Simulation summary

With HSE06 on r2SCAN+rVV10 geometries, we obtain for MoS2 (4 layers, stacking AbA/BaB/AbA/BaB) (sites lettered from the bottom, anions in capitals) (remark: not checked against measurements) a valence band edge Ev at the zone centre relative to the vacuum above the top surface of -5.797 eV, a layer-projected weight of the valence band maximum (VBM) on layer 1 from the bottom of 10 %, a layer-projected weight of the valence band maximum (VBM) on layer 2 from the bottom of 40 %, a layer-projected weight of the valence band maximum (VBM) on layer 3 from the bottom of 40 %, a layer-projected weight of the valence band maximum (VBM) on layer 4 from the bottom of 10 % and a K-valley conduction band edge Ec relative to the vacuum level on the upper side of -4.217 eV. With r2SCAN+rVV10, we obtain for an NbOI2-type monolayer of NbOI2 (at -4% biaxial strain, relaxed from a polar start) (remark: not checked against measurements; it has no polar well) a valence band edge Ev at the zone centre relative to the vacuum above the top surface of -5.204 eV and a CBM energy at the Γ point referenced to the top-surface vacuum level of -4.431 eV. Calculations on an AbA BaB-stacked van der Waals heterostructure of monolayer WSSe (Se-W-S, Se side down) on monolayer WSe2 (sites lettered from the bottom, anions in capitals, strained to a common lattice) with optB86b-vdW (remark: not checked against measurements) yield an energy of the valence band top measured from the vacuum level above of -5.835 eV and a CB edge position vs. top vacuum level of -4.520 eV. With r2SCAN+rVV10, we obtain for a parallel bilayer of CdI2-type ZnCl2 on H-MoTe2 in AbA CaB stacking (sites lettered from the bottom, anions in capitals, strained to a common lattice) (remark: not checked against measurements) a VBM at K relative to the vacuum level above of -4.924 eV, a layer-projected weight of the valence band maximum (VBM) on layer 1 from the bottom of 100 %, a layer-projected weight of the valence band maximum (VBM) on layer 2 from the bottom of 0.00 %, a K-valley conduction band edge Ec relative to the vacuum level on the upper side of -3.732 eV, a layer 1 contribution to the CBM (layers counted from the bottom) of 100 % and a layer 2 contribution to the CBM (layers counted from the bottom) of 0.00 %. With r2SCAN+rVV10, we obtain for an antiparallel bilayer of MoSe2 on WSe2 in AbA BaB stacking (sites lettered from the bottom, anions in capitals, strained to a common lattice) (remark: not checked against measurements) a valence band edge Ev at the zone centre relative to the vacuum above the top surface of -5.314 eV, a layer-projected weight of the valence band maximum (VBM) on layer 1 from the bottom of 59 %, a layer-projected weight of the valence band maximum (VBM) on layer 2 from the bottom of 41 %, a K-valley conduction band edge Ec relative to the vacuum level on the upper side of -4.001 eV, a layer 1 contribution to the CBM (layers counted from the bottom) of 0.00 % and a layer 2 contribution to the CBM (layers counted from the bottom) of 100 %. With LDA, we obtain for a 5-layer stack of WS2 in AbA BcB CbC BcB CbC stacking (sites lettered from the bottom, anions in capitals) (remark: not checked against measurements) an energy of the valence band top measured from the vacuum level above of -5.299 eV and a CB edge position vs. top vacuum level of -4.360 eV. Calculations on 4-layer WSe2 with AbA CaC BcB CbC stacking (sites lettered from the bottom, anions in capitals) with LDA (remark: not checked against measurements) yield an energy of the valence band top measured from the vacuum level above of -5.032 eV and a CB edge position vs. top vacuum level of -4.046 eV. With optB86b-vdW, we obtain for a 5-layer stack of BN in Ab Ca Ac Ca Ab stacking (sites lettered from the bottom, anions in capitals) (remark: not checked against measurements) an energy of the valence band top measured from the vacuum level above of -5.870 eV and a CB edge position vs. top vacuum level of -1.599 eV. With rev-vdW-DF2 with spin-orbit coupling, we obtain for a bilayer of WSSe (S-W-Se from the bottom) in AbA BaB stacking (sites lettered from the bottom, anions in capitals) (remark: not checked against measurements) a VBM at K relative to the vacuum level above of -4.441 eV, a layer-projected weight of the valence band maximum (VBM) on layer 1 from the bottom of 99 %, a layer-projected weight of the valence band maximum (VBM) on layer 2 from the bottom of 1 %, a conduction band minimum at 0.55 of the way along Γ–K relative to the top vacuum level of -3.668 eV, a layer 1 contribution to the CBM (layers counted from the bottom) of 8 % and a layer 2 contribution to the CBM (layers counted from the bottom) of 92 %. With rev-vdW-DF2 with spin-orbit coupling, we obtain for a 3-layer stack of α-In2Se3 (fourfold side down) in AbBcA BaAcB AbBcA stacking (sites lettered from the bottom, anions in capitals) (remark: not checked against measurements; rough, as the gap is nearly or fully closed) a valence band edge position EV relative to E_vac above the slab (at 0.30 of the path from Γ to M) of -6.459 eV, a layer-projected weight of the valence band maximum (VBM) on layer 1 from the bottom of 0.00 %, a layer-projected weight of the valence band maximum (VBM) on layer 2 from the bottom of 0.00 %, a layer-projected weight of the valence band maximum (VBM) on layer 3 from the bottom of 100 %, a conduction band minimum at 0.15 of the way along Γ–K relative to the top vacuum level of -6.519 eV and a layer 1 contribution to the CBM (layers counted from the bottom) of 29 %. With HSE06 on r2SCAN+rVV10 geometries, we obtain for H-MoSTe on MoSe2 (bilayer, AbA CaC, S-Mo-Te bottom to top) (sites lettered from the bottom, anions in capitals, strained to a common lattice) (remark: not checked against measurements) a valence band edge Ev at the zone centre relative to the vacuum above the top surface of -3.975 eV, a layer-projected weight of the valence band maximum (VBM) on layer 1 from the bottom of 62 %, a layer-projected weight of the valence band maximum (VBM) on layer 2 from the bottom of 38 %, a conduction band minimum at 0.56 of the way along Γ–K relative to the top vacuum level of -3.132 eV, a layer 1 contribution to the CBM (layers counted from the bottom) of 2 % and a layer 2 contribution to the CBM (layers counted from the bottom) of 98 %. Calculations on antiparallel bilayer ZrSe2 with AbC AcB stacking (sites lettered from the bottom, anions in capitals) with rev-vdW-DF2 (remark: not checked against measurements) yield an energy of the valence band top measured from the vacuum level above of -5.657 eV and a CB edge position vs. top vacuum level of -5.340 eV. Calculations on a single SnTe sheet adopting the SnS crystal structure (at -2% strain along the armchair axis with the other axis held, relaxed from a polar start) with r2SCAN (remark: not checked against measurements) yield an energy of the valence band top measured from the vacuum level above of -4.186 eV and a CB edge position vs. top vacuum level of -3.247 eV. Calculations on a three-layer MoS2/WS2/MoS2 vdW heterostack with stacking order AbA-BcB-AbA (sites lettered from the bottom, anions in capitals, strained to a common lattice) with HSE06 on r2SCAN+rVV10 geometries (remark: not checked against measurements) yield a valence band edge Ev at the zone centre relative to the vacuum above the top surface of -5.660 eV, a layer-projected weight of the valence band maximum (VBM) on layer 1 from the bottom of 16 %, a layer-projected weight of the valence band maximum (VBM) on layer 2 from the bottom of 68 %, a layer-projected weight of the valence band maximum (VBM) on layer 3 from the bottom of 16 %, a K-valley conduction band edge Ec relative to the vacuum level on the upper side of -4.221 eV and a layer 1 contribution to the CBM (layers counted from the bottom) of 50 %. With r2SCAN+rVV10, we obtain for a 4-layer stack of InSe in AbbA BccB CaaC AccA stacking (sites lettered from the bottom, anions in capitals) (remark: not checked against measurements) a valence band edge vs. the vacuum level above the top surface (at 0.11 of the way along Γ→K) of -5.728 eV, a layer-projected weight of the valence band maximum (VBM) on layer 1 from the bottom of 16 %, a layer-projected weight of the valence band maximum (VBM) on layer 2 from the bottom of 36 %, a layer-projected weight of the valence band maximum (VBM) on layer 3 from the bottom of 34 %, a layer-projected weight of the valence band maximum (VBM) on layer 4 from the bottom of 14 % and a CBM energy at the Γ point referenced to the top-surface vacuum level of -4.550 eV. Calculations on a 3-layer stack of H-MoTe2 in AbA CaC AcA stacking (sites lettered from the bottom, anions in capitals) with r2SCAN+rVV10 (remark: not checked against measurements) yield a valence band edge Ev at the zone centre relative to the vacuum above the top surface of -5.002 eV, a layer-projected weight of the valence band maximum (VBM) on layer 1 from the bottom of 23 %, a layer-projected weight of the valence band maximum (VBM) on layer 2 from the bottom of 58 %, a layer-projected weight of the valence band maximum (VBM) on layer 3 from the bottom of 19 %, a conduction band minimum at 0.60 of the way along Γ–K relative to the top vacuum level of -3.945 eV and a layer 1 contribution to the CBM (layers counted from the bottom) of 15 %. Calculations on a parallel bilayer of CdI2-type PbCl2 on InSe in AbbA CaB stacking (sites lettered from the bottom, anions in capitals, strained to a common lattice) with r2SCAN+rVV10 (remark: not checked against measurements) yield a valence band edge vs. the vacuum level above the top surface (at 0.19 of the way along Γ→K) of -6.100 eV, a layer-projected weight of the valence band maximum (VBM) on layer 1 from the bottom of 95 %, a layer-projected weight of the valence band maximum (VBM) on layer 2 from the bottom of 5 %, a CBM energy at the Γ point referenced to the top-surface vacuum level of -4.388 eV, a layer 1 contribution to the CBM (layers counted from the bottom) of 91 % and a layer 2 contribution to the CBM (layers counted from the bottom) of 9 %. With PBEsol, we obtain for a single NbOCl2 sheet adopting the NbOI2 crystal structure (at +2% biaxial strain, relaxed from a polar start) (remark: not checked against measurements) an energy of the valence band top measured from the vacuum level above of -5.888 eV and a CB edge position vs. top vacuum level of -4.968 eV. With rev-vdW-DF2 with spin-orbit coupling, we obtain for H-WSTe on WSe2 (bilayer, AbA CaC, S-W-Te bottom to top) (sites lettered from the bottom, anions in capitals, strained to a common lattice) (remark: not checked against measurements) a VBM at K relative to the vacuum level above of -3.696 eV, a layer-projected weight of the valence band maximum (VBM) on layer 1 from the bottom of 99 %, a layer-projected weight of the valence band maximum (VBM) on layer 2 from the bottom of 1 %, a conduction band minimum at 0.56 of the way along Γ–K relative to the top vacuum level of -3.344 eV, a layer 1 contribution to the CBM (layers counted from the bottom) of 4 % and a layer 2 contribution to the CBM (layers counted from the bottom) of 96 %. Calculations on a bilayer of α-In2Se3-type Ga2Se3 (fourfold side down) in AbBcA BcCaB stacking (sites lettered from the bottom, anions in capitals) with LDA (remark: not checked against measurements; rough, as the gap is nearly or fully closed) yield an energy of the valence band top measured from the vacuum level above of -6.169 eV and a CB edge position vs. top vacuum level of -6.104 eV. Calculations on a parallel bilayer of PtSe2 on ZrS2 in AbC BcA stacking (sites lettered from the bottom, anions in capitals, strained to a common lattice) with r2SCAN+rVV10 (remark: not checked against measurements) yield a valence band edge vs. the vacuum level above the top surface (at 0.10 of the way along Γ→K) of -5.947 eV, a layer-projected weight of the valence band maximum (VBM) on layer 1 from the bottom of 0.00 %, a layer-projected weight of the valence band maximum (VBM) on layer 2 from the bottom of 100 %, a CBM energy at the M point referenced to the top-surface vacuum level of -5.223 eV, a layer 1 contribution to the CBM (layers counted from the bottom) of 99 % and a layer 2 contribution to the CBM (layers counted from the bottom) of 1 %. With rev-vdW-DF2 with spin-orbit coupling, we obtain for monolayer H-WTe2 on a polar monolayer of α-In2Se3 (2×2 on √3×√3 cells, rotated by 30°, the polar layer strained to fit, the polar layer's dipole away from H-WTe2, which lies on its sixfold side) (remark: not checked against measurements; rough, as the gap is nearly or fully closed) a valence band maximum relative to the vacuum above (at K in the supercell's folded zone) of -4.656 eV, a layer-projected weight of the valence band maximum (VBM) on layer 1 from the bottom of 4 %, a layer-projected weight of the valence band maximum (VBM) on layer 2 from the bottom of 96 %, a CBM energy vs. upper vacuum level (supercell Γ point) of -5.013 eV, a layer 1 contribution to the CBM (layers counted from the bottom) of 63 % and a layer 2 contribution to the CBM (layers counted from the bottom) of 37 %. With HSE06 on r2SCAN+rVV10 geometries, we obtain for 3-layer MoSe2 with AbA BcB CbC stacking (sites lettered from the bottom, anions in capitals) (remark: not checked against measurements) a valence band edge Ev at the zone centre relative to the vacuum above the top surface of -5.494 eV, a layer-projected weight of the valence band maximum (VBM) on layer 1 from the bottom of 18 %, a layer-projected weight of the valence band maximum (VBM) on layer 2 from the bottom of 60 %, a layer-projected weight of the valence band maximum (VBM) on layer 3 from the bottom of 22 %, a conduction band minimum at 0.56 of the way along Γ–K relative to the top vacuum level of -3.878 eV and a layer 1 contribution to the CBM (layers counted from the bottom) of 28 %. With rev-vdW-DF2 with spin-orbit coupling, we obtain for an antiparallel bilayer of H-WTe2 on H-MoTe2 in AbA BaB stacking (sites lettered from the bottom, anions in capitals, strained to a common lattice) (remark: not checked against measurements) a VBM at K relative to the vacuum level above of -4.652 eV, a layer-projected weight of the valence band maximum (VBM) on layer 1 from the bottom of 4 %, a layer-projected weight of the valence band maximum (VBM) on layer 2 from the bottom of 96 %, a conduction band minimum at 0.57 of the way along Γ–K relative to the top vacuum level of -3.968 eV, a layer 1 contribution to the CBM (layers counted from the bottom) of 60 % and a layer 2 contribution to the CBM (layers counted from the bottom) of 40 %.